[r²SCAN+rVV10] a single Zr adatom on bare θ-TaN(0001), ending in Ta (remark: this method missed its lab check on barriers; the program warned about an electronic state; the slab's magnetism may be an artefact): lowest hopping diffusion barrier = 0.224 eV
[DFT (PBEsol)] single Sb atom adsorbed on Ta(100) (remark: the same calculation in r2SCAN+rVV10 missed its lab check on barriers): lowest hopping diffusion barrier = 2.005 eV
[RPBE] a single Mo adatom on Pt(111) under 1.5% of biaxial tension (remark: not checked against measurements): lowest hopping diffusion barrier = 0.515 eV, activation energy for adatom exchange with a surface atom = 0.665 eV
[rev-vdW-DF2] a single Ag adatom on bare RuAl(110) (remark: the same calculation in r2SCAN+rVV10 missed its lab check on barriers): lowest hopping diffusion barrier = 0.234 eV
[rev-vdW-DF2] a single V adatom on bare Si(100), with buckled dimers (p(2×2)) (remark: the same calculation in r2SCAN+rVV10 missed its lab check on barriers; the adatom is metastable, as it's lower once it enters or rearranges the surface; it lies within the top layers, so is no ordinary adatom; assumes that the spin changes freely along the path; functionals disagree on its spin): lowest hopping diffusion barrier = 1.404 eV
[RPBE] a single Ir adatom on Ag(111) under 1.5% of biaxial compression (remark: not checked against measurements; functionals disagree on its spin): lowest hopping diffusion barrier = 0.068 eV
[DFT (PBEsol)] single Pt adatom on monolayer WSe2 under 3% of biaxial tension (remark: the same calculation in r2SCAN+rVV10 missed its lab check on barriers): lowest hopping diffusion barrier = 0.809 eV
[r²SCAN+rVV10] single Cu adatom on Al(111) with Mg in a quarter of its top layer (remark: not checked against measurements; the added element's arrangement is assumed): lowest hopping diffusion barrier = 0.679 eV, activation energy for adatom exchange with a surface atom = 0.333 eV